DFT results

At the DFT (r2SCAN) level, tetragonal La2Ir4InGe3 [P-4m2, No. 115] shows a mean interband ε2 from 800 to 2500 nm of 31.
According to r2SCAN+rVV10, monoclinic Rb2HgAuCl6 [C2/m, No. 12] has an electron effective mass of 2.50 m_e.
At the DFT (r2SCAN) level, monoclinic Ca3Pd7As4 [C2/m, No. 12] shows a mean Bader charge (Ca) of 1.41 e, a mean Bader charge (Pd) of -0.36 e and a mean Bader charge (As) of -0.43 e.
According to hybrid DFT (HSE06), NaLiAg2Cl6 [C2/c] has a calculated band gap of 0.0 eV.
At the DFT (r2SCAN) level, orthorhombic Mg3In4 [Cmmm, No. 65] shows an elastic constant (C44) of 14.0 GPa, an elastic constant (C55) of 24.4 GPa and an elastic constant (C66) of 14.6 GPa.
According to DFT (r2SCAN), tetragonal HfZr3Sb2 [P-4m2, No. 115] has an interband ε2 (0.5 eV) of 60, an interband ε2 (0.75 eV) of 32, an interband ε2 (1 eV) of 27, an interband ε2 (1.25 eV) of 23, an interband ε2 (1.5 eV) of 18 and an interband ε2 (2 eV) of 20.
At the r2SCAN+rVV10 level, orthorhombic C8H4N2 [Pmn21, No. 31] shows a nearest neighbours (C–H) of 1.08 Å, a nearest neighbours (C–N) of 1.16 Å and a nearest neighbours (C–C) of 1.39 Å.
According to DFT (r2SCAN), tetragonal MgFeRh4Ga2 [P4/mmm, No. 123] (remark: metallic, and in good metals electrons carry most of the heat) has a bulk over shear modulus of 1.93, a longitudinal sound speed of 5.85 km/s, a transverse sound speed of 3.24 km/s, a mean sound speed of 3.61 km/s, a Debye temperature of 450 K and a minimum lattice thermal conductivity of 1.2 W/(m K).